First-principles data

Crystal, Symmetry, Case, Theory, Density of states within about 0.2 eV of the Fermi level [states/eV per atom], Mean Fermi velocity [10⁵ m/s], Energy relative to the unstrained cell [meV/atom], "Mean in-plane stress, positive in tension [GPa]"
TiW, Pm-3m, "(001) biaxial strain, ε = +1%", PBE, 1.694, 4.366, 2.059, 1.712